First-principles data

Compound & Case & Method & Remark & Indium-115 quadrupolar coupling C_Q [MHz] \\
\hline
underdense amorphous InGaZnO$_{4}$ of density 5.24 g/cm³ & In atom (bonded to 4 O; 3.97 Å from the defect) at an O vacancy holding one H (charge +1; as H on metal; the missing O was bonded to 2 Ga and 1 Zn; nearest metals Ga at 1.8 Å, Ga at 2.1 Å, Zn at 2.7 Å, In at 3.6 Å and In at 3.9 Å) & LAK on r²SCAN geometries & such values missed their lab check, which had only other elements; a learned potential made the glass & 276 \\
In$_{2}$O$_{3}$ in the amorphous state & In atom (bonded to 7 O; to 6 O without the defect; 3.66 Å from the defect) at an O vacancy (charge 0; the missing O was bonded to 4 In; nearest metals In at 1.6 Å, In at 1.8 Å, In at 2.4 Å, In at 2.5 Å and In at 3.7 Å) & HSE06 on r²SCAN geometries & such values missed their lab check, which had only other elements; a learned potential made the glass & -117 \\
amorphous 3:1:2 indium-gallium-zinc oxide & In atom (bonded to 6 O; 3.74 Å from the defect) at an O vacancy holding two H (charge +2; as one H on metal and a hydroxyl; the missing O was bonded to 2 In, 1 Ga and 1 Zn; nearest metals In at 2.0 Å, In at 2.2 Å, Ga at 2.2 Å, Zn at 2.9 Å and Ga at 3.4 Å) & HSE06 on r²SCAN geometries & such values missed their lab check, which had only other elements; a learned potential made the glass & 264 \\
amorphous 4:2:3 indium-gallium-zinc oxide & In atom (bonded to 6 O; 3.50 Å from the defect) at an O vacancy (charge 0; the missing O was bonded to 2 In and 1 Ga; nearest metals Ga at 1.6 Å, In at 1.8 Å, In at 1.9 Å, In at 3.1 Å and Ga at 3.3 Å) & LAK on r²SCAN geometries & such values missed their lab check, which had only other elements; a learned potential made the glass & 106 \\